{"formula": "BiAs3O6", "sg": "P2_1", "case": "start: r²SCAN", "xc": "GW (G₀W₀@r²SCAN)", "theoretical band gap [eV]": 4.75}
{"formula": "Y3O4F", "sg": "Cmc21", "case": "interstitial H", "xc": "r²SCAN, against HSE06's band edges", "formation energy of interstitial H⁺ at the valence-band top, from H2 gas [eV]": -2.28}
{"formula": "calcium vanadium oxide CaV4O8", "sg": "Cm", "xc": "r²SCAN+U", "volume [Å³ per atom]": 11.2}
{"formula": "Cs2Mg2(NH2)Cl5", "sg": "Amm2", "xc": "r²SCAN+rVV10", "energy of formation [eV per atom]": -1.85}
{"formula": "platinum titanium oxide PtTi7O16", "sg": "P-42m", "xc": "r2SCAN", "energy of formation [eV per atom]": -2.94}
{"formula": "potassium copper vanadium telluride K2CuVTe4", "sg": "Fddd", "xc": "r²SCAN+rVV10", "bulk modulus [GPa]": 20}
{"formula": "Ta-Ga-Al compound Ta3Ga7Al2", "sg": "C2/m", "xc": "r2SCAN", "energy of formation [eV per atom]": -0.26}
{"formula": "niobium aluminum carbide Nb3Al2C", "sg": "P4_132", "case": "(210) surface plane", "xc": "r²SCAN+rVV10", "surface energy [J/m²]": 2.84}